{"formula": "Hf₄Mn₂Fe₅Co", "sg": "C2/m, no. 12", "xc": "r2SCAN", "remark": "doubtful", "energy of mixing from Hf2MnCo3 and Hf2MnFe3 in the R-3m structure [meV/atom]": -14.09}